Computed values

| formula | space group | system | method | remark | result |
|---|---|---|---|---|---|
| In-Ga-Zn oxide (amorphous, 2:1:3 metal atomic ratio) | - | O atom (bonded to 2 In and 2 Zn; to 1 In and 2 Zn without the defect; 2.81 Å from the defect) at interstitial H (charge -1; as H on metal; nearest metals Zn at 1.5 Å, Zn at 1.8 Å, Zn at 1.9 Å, Zn at 2.9 Å and Zn at 3.4 Å) | LAK on r2SCAN geometries | such values missed their lab check; a learned potential made the glass; usually not the lowest form at this charge; includes a lasting rearrangement of the glass | ¹⁷O NMR quadrupolar coupling parameter C_Q 1.47 MHz |
| extra rhodium atom in CH₂-bridged organosilicate glass (SiCOH) with a CH₂ bridge fraction of 0.25 | - | charge state +1, E_F at midgap, averaged over the lowest-energy site of each cell | r²SCAN | not checked against measurements; the glass is a bond-switching model | heat of solution relative to bulk Rh 4.12 eV; incorporation energy relative to an isolated Rh atom -1.28 eV |
| an extra Rh atom in amorphous Sc2O3 | - | mean over cells' lowest sites | r2SCAN+rVV10 on r2SCAN geometries | not checked against measurements; a learned potential made the glass | (2+/3+) triple donor level above the valence band 1.54 eV; (+/2+) double donor level above the valence band 1.81 eV; (0/+) donor level above the valence band 2.73 eV; (-/0) acceptor level above the valence band 2.77 eV |
| cubic Y2O3 | Ia-3 | Ca on Y's site next to Ge on Y's site, charge +2, spin 1, on the Y site with 6 O at a mean 2.28 Å and the Y site with 6 O at a mean 2.28 Å, about C1 symmetry, nucleus: Ca with 6 O at 2.30 to 2.68 Å, part of the defect, 2.38 Å from the atom with the most spin | PBEsol on HSE06 geometries | - | C_Q(⁴³Ca) -4.40 MHz; spin density integrated over the atom's Voronoi cell -0.004 electrons |
| buckled-dimer Si₀.₅Ge₀.₅(100)p(2×2) surface without adsorbates | - | B atom (in BCl2; bonded to 2 Cl, and to Ge of the surface) of reacted BCl3 (split into BCl2 (on Ge) and Cl (on Si)), surface coverage 0.82 nm⁻² | r2SCAN ΔSCF on r2SCAN+rVV10 geometries | its lab check passed, but had no case like this; one random arrangement of the alloy; other products may be lower; less sure, as electrons probably drifted into a level that the hole pulls down | B 1s core ionization energy (relative to the vacuum level of the surface with no adsorbate, calibrated using one experimental peak) 196.17 eV |
| β-Si₃N₄(0001) with surface densities of 6.0 nm⁻² for NH₂ and 6.0 nm⁻² for NH | - | band of the twist of NH2 bonded to Hf and Si (mixed with the rock of NH2 bonded to Hf and Si; the lower in wavenumber of 2 such; 2 modes per cell) at the reacting site after the step N-HfCl3* + N2H4 → N-HfCl2(NHNH2)* + HCl (earlier: HfCl4 binds at N-H and loses Cl as HCl), simulation cell of 1.5 nm² | r2SCAN+rVV10 | such values missed their lab check in r2SCAN+rVV10; the product may have lower forms | ω_harm (lowest mode of the band) 881 cm^-1; highest harmonic frequency in the band 914 cm^-1 |
| lone aluminum adatom on monolayer MoTe₂ | - | - | rev-vdW-DF2 | the same calculation in r2SCAN+rVV10 missed its lab check on barriers; the program warned about an electronic state | E_d (hopping, easiest direction) 0.172 eV |
| CHNH₂* → CNH₂* + H*, Al/Cu-terminated η2-CuAl(001), axes b < c < a | - | - | harmonic transition-state theory on RPBE//rev-vdW-DF2 | - | 200 °C forward rate constant, log10(k/s⁻¹) 0.1; 300 °C forward rate constant, log10(k/s⁻¹) 2.6; 400 °C forward rate constant, log10(k/s⁻¹) 4.3; log10 of the site-normalized backward rate constant in s⁻¹ at unit coverages, 300 °C 10.5 |
| the aqueous cleavage of the Si-Br bond of Si(SiH3)3-Br (a cluster model of silicon after a halogen's etch) by water | - | 6 further explicit waters, in pure water, associative path | ωB97M-V/C-PCM//B3LYP-D4 | this method missed its lab check; the change with temperature is unreliable; rough, as its top isn't a saddle | per-bond log10 TST rate (rate in s⁻¹) in water alone at T = 80 °C 7.2; per-bond log10 TST rate (rate in s⁻¹) in water alone at T = 160 °C 6.8 |
| OH adsorbed on bare tetragonal W2N(001), of the β-Mo2N type | - | coverage 0.68 per nm², intact | rev-vdW-DF2 | the same calculation in r2SCAN+rVV10 missed its lab check; the clean slab may have lower forms; the surface is metastable, as it has a lower form; a bond of the surface opens | electronic adsorption energy ΔE_ads, exothermic negative -4.29 eV |
| bare Al(111) surface | - | surface Al atom (bonded to 9 Al, and to N of the adsorbate; 0.1 Å above the adsorbate-free surface's top heavy atom; one of 2 alike) beside the adsorbed product of the step NH3 → NH2* + H* (NH3 dissociates at a bond to H), surface coverage 0.91 nm⁻² | r2SCAN+rVV10 | the product may have lower forms | smallest bonded Al–Al distance 2.78 Å; longest Al-Al bond distance 3.01 Å; aluminum–nitrogen bond distance to the adsorbate 1.99 Å |
| Sc at the Σ5 (210)[001] symmetric tilt grain boundary in bcc Mo | - | solute coverage 1.13 atoms/nm² | RPBE | the same calculation in r2SCAN missed its lab check | ΔE_seg of the lowest-energy segregation site vs. the most stable bulk Mo site (negative = favourable) -0.55 eV |
| clean Ge(001)-2×1 at an in-plane strain of −3.0% | - | neutral N atom on Ge's site, surface supercell of 1.20 nm² | RPBE//r2SCAN+rVV10 | r2SCAN+rVV10 missed its lab check; may include the trapping of the dopant's carrier | segregation energy from layer 9 to the surface layer, negative if favorable -1.86 eV; layer-9-to-layer-3 segregation energy, inter-row position, negative values favour segregation 0.01 eV; energy change on moving the atom from the ninth to the fourth layer, between dimer rows 0.00 eV; fourth-layer segregation energy under a dimer row, referenced to the ninth layer, negative if favourable -0.71 eV; segregation energy to the 6th atomic layer from the 9th (negative = energetically favored) -0.11 eV |
| ZrB₂ | P6/mmm, no. 191 | platinum diffusion via vacancies, Zr-site substitutional–vacancy pair, vacancy also on the Zr site | PBEsol on r2SCAN geometries | not checked against measurements; an upper bound; activation energies built on it missed their lab check | barrier to migration parallel to the (001) plane 4.66 eV; energy of the highest solute–vacancy exchange transition state above the lowest-energy solute–vacancy pair 1.33 eV |
| Mo₃Si | Pm-3n, no. 223 | Ru solute, chemical-potential range limited by precipitation of the pure elements or by vacancies forming spontaneously, without other compounds as competing phases | RPBE on r2SCAN geometries | the same calculation in r2SCAN missed its lab check; this route is in doubt | Q (V_Mo mechanism, equilibrium, Mo-rich, from the most stable site) 4.44 eV; Q (V_Mo mechanism, equilibrium, Si-rich, from the most stable site) 3.97 eV |
| amorphous InGaZnO4 (cooled at 3 K/ps) | - | O atom (neighbours In at 2.06 Å (which has 5 O), Zn at 2.07 Å (5 O), In at 2.19 Å (6 O), In at 2.55 Å (6 O)), defect-free, quenched sample 6 | HSE06 ΔSCF on r2SCAN geometries | not checked against measurements; a learned potential made the glass | O 1s binding energy relative to the average for oxygen in the defect-free film -0.69 eV |